Computed values

rev-vdW-DF2 predicts that Al(N(CH3)2)F bound to the mixed Al–Ni termination of NiAl(110) has a shortest Al–Ni bond length between adsorbate and surface of 2.44 angstrom, a d_min(Al_ads-Al_surf) of 2.72 angstrom, a shortest N–Al bond length between adsorbate and surface of 2.06 angstrom, an internal Al-N bond length of the adsorbate of 1.93 angstrom, an internal C-N bond length of the adsorbate of 1.48 angstrom and an internal Al-F bond length of the adsorbate of 1.68 angstrom.